Sb2Te3 (diantimony tritelluride), 2D sheet by optB88-vdW => ionization potential (IP) 4.37 eV
MgSn5O6, 2D sheet by HSE06@PBE (remark: doubtful) => ionization potential (IP) 5.69 eV
LiBiBr4, 2D sheet, strained +0.5% along both in-plane axes by HSE06 hybrid DFT => ionization potential (IP) 7.59 eV
TlGaSSe, 2D sheet by HSEsol (remark: doubtful) => ionization potential (IP) 5.82 eV